Relaxed structures from a DFT study of N on O's site near the interface of amorphous HfO2 on amorphous InGaZn4O7

They can include metastable forms and reference structures, such as a clean host or a free molecule. Learned potentials proposed many of the starting structures, and made any amorphous part.

A periodic cell (Ga22Hf80In22NO313Zn88, net moment 1 μB), relaxed in HSE06:
526
Lattice="11 11 0 -11 11 0 0 0 26.5684" pbc="T T T"
O -6.606 8.616 0.112
O 4.411 8.613 0.067
O -0.047 18.114 0.546
O 2.981 6.441 0.617
O -0.049 7.106 0.553
O 2.953 17.476 0.636
In 1.467 2.521 0.839
In 1.458 13.53 0.843
O -4.229 8.965 0.903
O 6.796 8.968 0.887
O -1.297 9.493 0.903
O -1.282 20.497 0.884
Zn 0.118 10.811 1.033
Zn 0.158 21.79 1.043
Zn -3.667 7.097 1.1
Zn -3.656 18.098 1.093
O 1.89 10.006 1.225
O -4.838 5.54 1.313
O -4.87 16.573 1.326
Zn -8.146 8.371 1.399
Zn 2.892 8.388 1.412
Zn -5.111 12.8 1.418
Zn 5.896 12.791 1.414
O 1.304 4.484 1.452
O -9.138 9.968 1.48
O -5.84 10.981 1.507
O 5.178 10.969 1.5
O 1.286 15.487 1.462
In -3.029 10.51 1.57
In 7.99 10.519 1.558
Zn 4.342 5.901 1.935
O -0.138 1.59 2.013
O -0.154 12.588 2.024
Zn 4.41 17.019 1.955
Zn 3.318 11.065 2.094
Zn -0.843 7.905 2.181
Zn -7.682 11.067 2.156
Zn -0.833 18.918 2.179
O -3.205 12.432 2.296
O 7.816 12.44 2.273
Zn 5.575 9.111 2.454
Zn -5.47 9.156 2.476
O -8.385 12.867 2.47
O 2.607 12.859 2.461
O 5.387 14.224 2.587
O -5.638 14.26 2.558
O -2.113 4.12 2.692
Zn -4.096 4.364 2.703
O -2.132 15.122 2.687
Zn -4.109 15.383 2.709
Ga -1.702 2.361 2.759
O -2.581 7.23 2.785
O -6.771 7.816 2.847
Ga -1.72 13.362 2.768
O -2.573 18.235 2.777
N 4.132 7.939 2.931
Zn 1.454 5.174 3.202
Zn 1.473 16.181 3.209
O 3.457 5.414 3.604
O -3.959 9.947 3.568
O 7.057 9.961 3.556
O 3.452 16.433 3.616
Zn 0.976 1.847 3.714
O 0.104 6.506 3.671
Zn 0.972 12.852 3.716
In -7.275 14.195 3.739
In 3.723 14.203 3.726
O 0.109 17.503 3.666
O -0.755 9.173 3.925
O -0.739 20.167 3.923
O -7.024 10.584 4.013
O 3.924 10.604 3.988
In -1.969 5.692 4.131
In -1.967 16.701 4.125
O 1.718 3.537 4.428
Zn -2.803 8.647 4.402
Zn 8.209 8.664 4.407
Zn -5.222 11.215 4.395
Zn 5.744 11.196 4.369
O 1.721 14.534 4.429
O -1.044 1.876 4.497
O -1.061 12.884 4.503
O -3.922 4.872 4.627
Ga 3.601 7.044 4.64
O -3.922 15.882 4.63
Ga 3.647 18.081 4.557
O 2.191 19.347 4.603
O 2.152 8.368 4.66
Zn -0.882 10.946 4.733
Zn 10.13 10.939 4.724
Ga 0.372 7.952 4.791
Ga 0.401 18.946 4.779
O -5.982 13.076 5.03
O 4.998 13.071 5.035
O -9.727 11.309 5.099
O 1.251 11.321 5.105
Ga -8.268 10.034 5.178
Ga 2.713 10.052 5.186
Zn -4.641 14.37 5.506
Zn 6.346 14.361 5.495
O -2.731 7.185 5.669
O -5.952 7.4 5.692
O -2.729 18.194 5.666
O 5.014 7.353 5.787
Zn 1.036 4.682 5.912
O -0.965 4.955 5.865
Zn 1.031 15.68 5.918
O -0.972 15.96 5.861
Zn -1.441 3.056 6.097
Zn -4.489 6.142 6.085
O -2.101 10.431 6.136
O 8.897 10.43 6.121
Zn -1.446 14.064 6.102
Zn -4.477 17.145 6.101
O 2.377 6.084 6.262
O 2.339 17.07 6.322
O 6.001 10.848 6.367
O -4.989 10.859 6.386
O 0.058 7.921 6.594
O 0.066 18.936 6.577
Ga 1.187 1.347 6.655
Ga 1.175 12.354 6.663
O 7.759 13.424 6.737
Zn -5.647 8.989 6.766
Zn 5.352 8.984 6.771
Zn -6.328 12.315 6.771
Zn 4.662 12.305 6.769
O -3.239 13.429 6.751
O 0.46 2.99 6.925
O -7.694 9.524 6.888
O 3.304 9.538 6.893
Ga 7.67 11.513 6.941
O 0.448 13.994 6.932
O -5.648 15.499 6.903
O 5.352 15.52 6.899
Ga -3.321 11.518 6.958
In -1.552 6.565 7.33
In -1.546 17.572 7.322
Zn -0.825 9.568 7.379
O -8.147 12.14 7.409
O 2.843 12.146 7.415
Zn -0.825 20.57 7.365
Zn 3.716 5.323 7.494
Zn 3.694 16.297 7.499
Zn 1.976 7.66 7.554
Zn 1.967 18.633 7.575
O 0.127 0.286 7.722
O 0.121 11.289 7.732
O -3.375 5.532 7.997
O -3.378 16.54 7.992
O -4.664 8.348 8.369
O 6.341 8.355 8.378
In -4.424 14.668 8.436
In 6.574 14.668 8.428
Ga -8.334 10.459 8.475
Ga 2.661 10.467 8.482
O -5.758 13.026 8.507
O 5.239 13.027 8.5
Zn 0.642 3.891 8.723
O -0.328 5.572 8.735
O 7.688 11.266 8.75
Zn 0.64 14.896 8.729
O -0.333 16.578 8.736
O -1.617 8.392 8.761
O 1.464 9.088 8.845
O -3.306 11.266 8.765
O -1.612 19.396 8.751
O 1.47 20.081 8.846
O 2.608 4.156 8.903
O 3.485 6.902 8.858
O 2.605 15.15 8.921
O 3.498 17.895 8.868
Zn -7.677 13.363 9.211
Zn 3.322 13.36 9.218
Ga 0.255 0.921 9.452
Zn -6.37 8.356 9.487
Zn 4.63 8.358 9.485
Ga 0.252 11.925 9.461
In -4.262 6.467 9.62
O -6.807 10.253 9.607
O 4.191 10.255 9.609
Zn -5.26 11.541 9.624
Zn 5.739 11.541 9.618
In -4.259 17.47 9.622
O -0.302 2.591 9.817
In -3.302 9.348 9.814
In 7.701 9.352 9.806
O -8.946 11.773 9.835
O 2.052 11.777 9.844
O -0.305 13.594 9.824
O -5.649 15.91 10.035
O 5.357 15.905 10.04
In -0.068 8.942 10.291
In -0.068 19.942 10.284
O -0.876 10.874 10.399
O 10.121 10.874 10.388
Zn -2.748 12.362 10.445
Zn 8.255 12.359 10.434
O -3.635 14.133 10.409
O 7.366 14.128 10.402
In 3.302 5.516 10.456
Ga -0.727 5.927 10.466
In 3.311 16.515 10.464
Ga -0.729 16.93 10.469
O -2.572 6.123 10.883
O -4.928 7.998 10.869
O 6.06 7.992 10.872
O -2.574 17.124 10.886
O -6.925 13.098 11.043
O 4.079 13.095 11.047
O 0.513 7.133 11.073
O -4.096 10.99 11.101
O 6.905 10.989 11.093
O 0.51 18.136 11.075
Zn -5.434 14.362 11.368
Zn 5.571 14.356 11.371
O -2.068 8.871 11.494
In -7.667 10.989 11.539
In 3.333 10.988 11.542
O -2.071 19.871 11.488
Zn -2.578 4.272 11.635
Zn -2.576 15.275 11.643
O -0.579 4.561 11.714
O -0.577 15.564 11.717
Zn -0.236 2.633 11.776
Zn -0.236 13.635 11.782
O -9.401 9.822 11.938
O 1.599 9.818 11.939
O 3.708 17.943 12.045
O 2.303 4.613 12.08
O 3.705 6.931 12.055
O 2.309 15.614 12.091
Zn 2.049 7.967 12.17
Zn -1.577 10.623 12.248
Zn 9.424 10.622 12.242
Zn 2.049 18.97 12.167
O -1.921 12.606 12.3
O 9.079 12.603 12.293
Zn -8.252 13.68 12.401
Zn 2.748 13.678 12.404
Zn -2.698 7.392 12.552
Ga -5.836 7.959 12.581
Ga 5.161 7.955 12.584
O -6.285 9.749 12.592
O 4.715 9.746 12.592
Zn -2.7 18.395 12.555
Zn 6.373 10.79 12.945
O 1.022 1.843 12.973
Zn -4.627 10.793 12.952
O 1.022 12.842 12.978
Zn 0.544 5.462 13.079
Zn 0.553 16.461 13.08
O -5.856 15.022 13.171
O 5.144 15.02 13.176
O -4.458 7.036 13.425
O 6.541 7.034 13.428
O -7.276 11.948 13.458
O 3.722 11.946 13.46
O -2.823 4.104 13.558
Zn 3.476 5.109 13.631
O -2.82 15.106 13.565
Zn 3.476 16.098 13.649
Zn -9.953 10.868 13.697
Zn 1.048 10.868 13.698
O 1.391 7.128 13.78
O -4.458 12.626 13.791
O 6.539 12.623 13.785
O 1.397 18.129 13.778
O -1.446 6.662 13.886
O -0.797 9.978 13.885
Ga -2.73 13.279 13.872
Ga 8.267 13.277 13.862
O -1.447 17.665 13.886
O -0.797 20.976 13.879
Zn -4.51 5.093 13.979
Zn -4.512 16.091 13.984
Zn -0.256 8.127 14.344
O -3.829 9.599 14.29
O 7.171 9.597 14.286
Zn -0.252 19.127 14.339
O 2.953 3.206 14.402
O 2.951 14.2 14.408
O -0.075 4.271 14.639
Zn -6.927 10.269 14.611
Zn 4.073 10.268 14.612
O -0.071 15.273 14.64
O -6.484 8.206 14.721
O 4.515 8.207 14.721
Hf -6.194 13.242 14.682
Hf 4.806 13.24 14.684
O -8.814 9.731 14.9
O 2.185 9.729 14.898
Hf 1.132 2.695 14.983
Hf 1.13 13.693 14.991
O -1.693 12.535 15.191
O 9.3 12.532 15.184
Hf -1.723 5.264 15.356
O 3.1 5.762 15.444
Hf 2.576 7.719 15.425
Hf -2.255 10.332 15.384
Hf 8.743 10.331 15.38
Hf -1.72 16.264 15.355
Hf 2.579 18.719 15.426
Hf -4.489 7.853 15.53
Hf 6.51 7.852 15.53
O 3.097 16.76 15.455
O -3.732 5.9 15.614
O -10.026 11.862 15.596
O 0.976 11.859 15.6
O -3.73 16.9 15.617
O -6.229 11.697 16.02
O 4.77 11.694 16.02
O -5.898 14.776 16.038
O 5.096 14.773 16.044
O -2.525 8.351 16.114
O -2.526 19.351 16.113
O -2.809 3.767 16.235
O 0.646 7.949 16.164
O -2.803 14.768 16.24
O 0.647 18.946 16.16
O -0.748 10 16.627
O -3.463 11.47 16.552
O 7.536 11.465 16.551
O -0.747 20.998 16.62
O 1.826 3.315 16.804
O 1.825 14.31 16.812
Hf -9.691 10.279 16.867
Hf 1.309 10.278 16.869
O -5.61 6.575 17.017
O 5.388 6.575 17.014
O -5.126 9.109 17.007
O 5.872 9.108 17.008
Hf 3.382 4.63 17.123
O -1.179 6.033 17.133
Hf 3.38 15.626 17.135
O -1.178 17.03 17.136
O -8.095 8.767 17.194
O 2.902 8.769 17.192
Hf -2.269 13.073 17.235
Hf 8.728 13.073 17.225
Hf -4.407 4.715 17.378
Hf -4.403 15.718 17.377
Hf -0.902 8.041 17.472
Hf -0.901 19.04 17.466
Hf -5.15 11.075 17.669
Hf 5.846 11.074 17.67
O -0.755 3.511 18.053
O -9.061 11.702 18.076
O 1.943 11.696 18.083
O -0.751 14.507 18.062
Hf -6.519 7.928 18.188
Hf 4.477 7.929 18.186
O -0.853 1.033 18.293
O 2.979 6.225 18.314
O -0.848 12.032 18.303
O -3.756 13.867 18.336
O 7.238 13.857 18.329
O 2.984 17.224 18.326
Hf 0.902 2.305 18.51
Hf 0.906 13.297 18.522
O -6.117 15.262 18.494
O 4.883 15.258 18.503
O 0.33 20.393 18.642
O -3.319 5.804 18.742
O 0.327 9.397 18.651
O -3.318 16.812 18.747
O -2.25 8.666 18.923
O -2.248 19.663 18.916
O -6.263 9.879 18.968
O 4.727 9.88 18.966
O -3.502 11.292 19.011
O 7.491 11.284 19.011
O 2.32 3.796 19.201
Hf -1.45 5.093 19.187
O -5.911 12.483 19.208
O 5.081 12.482 19.211
O 2.323 14.794 19.206
Hf -1.447 16.09 19.19
O 0.306 6.861 19.336
O 0.313 17.861 19.339
Hf -1.639 10.604 19.581
Hf 9.358 10.603 19.569
O -5.36 7.427 19.836
O 5.636 7.423 19.828
Hf 1.849 5.673 20.075
Hf -6.816 14.22 20.081
Hf 4.182 14.215 20.092
Hf 1.853 16.672 20.082
Hf -3.335 7.687 20.3
Hf 7.664 7.674 20.285
Hf -3.794 12.981 20.324
Hf 7.203 12.978 20.316
O -2.35 3.624 20.372
Hf 1.064 8.759 20.374
O -2.347 14.625 20.382
Hf 1.067 19.758 20.369
O 0.627 1.99 20.512
O 0.64 12.981 20.525
O 2.756 7.561 20.62
O -8.602 10.299 20.575
O 2.396 10.292 20.603
Hf -6.645 10.963 20.558
Hf 4.352 10.961 20.562
O 2.755 18.56 20.632
O -0.056 4.667 20.722
O -0.05 15.664 20.721
O 8.982 12.116 20.842
O -2.012 6.396 20.924
O -2.017 12.119 20.85
O -2.008 17.393 20.92
O -0.124 21.33 21.048
O -0.122 10.329 21.065
O -5.109 14.408 21.102
O 5.894 14.406 21.103
O 3.561 4.976 21.183
O -7.671 12.658 21.174
O 3.334 12.651 21.199
O 3.562 15.972 21.194
O -2.646 9.511 21.292
O 8.355 9.507 21.283
O -4.842 11.51 21.428
O 6.159 11.51 21.424
Hf -0.989 2.73 21.565
Hf -0.976 13.726 21.566
Hf -6.306 7.382 21.672
Hf 4.695 7.379 21.665
Hf -9.421 11.71 21.835
O -6.281 9.438 21.892
O 4.727 9.434 21.888
Hf 1.584 11.7 21.872
O -0.042 7.979 22.071
O 6.721 7.969 22.146
O -0.04 18.973 22.062
O -4.284 7.978 22.16
O 1.403 5.934 22.304
O 1.402 16.927 22.312
Hf -0.773 5.887 22.454
Hf -0.776 16.884 22.454
O -5.256 5.882 22.641
O 5.738 5.88 22.635
Hf -4.395 10.031 22.71
Hf 6.616 10.026 22.696
O -3.165 13.524 22.664
O 7.851 13.531 22.655
Hf -1.101 20.854 22.848
O -0.158 1.148 22.939
Hf -1.098 9.86 22.87
O -0.168 12.152 22.943
O 1.726 3.236 22.951
O -9.393 9.72 23.011
O 1.736 14.232 22.961
Hf -4.466 15.064 22.964
Hf 6.539 15.066 22.961
Hf 2.941 4.661 23.124
O 1.601 9.726 23.061
Hf 2.945 15.664 23.137
O -0.699 3.939 23.188
O -0.698 14.937 23.187
O -2.722 5.489 23.427
O 3.571 7.294 23.355
O -2.722 16.483 23.42
O 3.568 18.286 23.359
Hf 1.542 7.705 23.464
O 8.295 10.88 23.547
Hf 1.539 18.7 23.457
O -2.714 10.88 23.559
O -6.385 14.478 23.623
O 4.621 14.483 23.624
O -2.157 8.267 23.793
O -8.635 11.983 23.777
O 2.332 11.978 23.828
O -2.152 19.26 23.781
Hf -3.884 7.073 24.095
Hf -3.878 18.072 24.084
O -5.272 11.593 24.232
O 5.74 11.599 24.223
Hf 0.535 2.462 24.484
O -0.039 6.717 24.478
O -4.935 8.89 24.494
O 6.095 8.896 24.477
Hf 0.54 13.454 24.491
O -0.035 17.718 24.478
Hf -3.248 12.504 24.64
Hf 7.757 12.502 24.631
O 2.453 5.672 24.828
O -0.238 9.685 24.784
Hf -6.943 12.88 24.846
Hf 4.054 12.886 24.847
O 2.457 16.683 24.845
O -0.223 20.673 24.75
Zn -1.863 4.136 24.879
Zn -1.86 15.133 24.879
Hf -9.163 10.429 24.997
O -3.821 14.577 24.958
O 7.179 14.573 24.951
O -1.459 2.103 25.093
Hf 1.842 10.415 25.089
O -1.466 13.103 25.096
O -5.399 6.12 25.25
O 5.612 6.112 25.24
O 2.131 8.374 25.292
O 2.148 19.411 25.273
Hf 3.917 7.146 25.446
Hf -7.089 7.159 25.457
O 2.394 2.903 25.585
Hf -1.148 8.09 25.648
O 2.403 13.918 25.595
Hf -1.147 19.094 25.641
O -0.011 4.106 25.73
O -7.335 11.024 25.75
O 3.693 11.034 25.747
O -0.011 15.104 25.73
O -2.809 6.993 25.91
O -2.802 17.987 25.902
O 0.818 0.884 26.045
Hf -5.439 10.184 26.049
Hf 5.58 10.186 26.033
O 0.797 11.917 26.053
Zn -5.093 15.404 26.248
Zn 5.907 15.398 26.249
O -3.717 11.385 26.308
O 7.302 11.382 26.295
Hf 1.091 5.644 26.375
O -5.893 13.609 26.365
O 5.111 13.602 26.365
Hf 1.088 16.643 26.385
